Simulation summary

DFT (r2SCAN) predicts that K<sub>3</sub>Ga<sub>2</sub>(PO<sub>4</sub>)<sub>3</sub> (Pna2<sub>1</sub>, orthorhombic) has an electron effective mass of 0.57 m_e.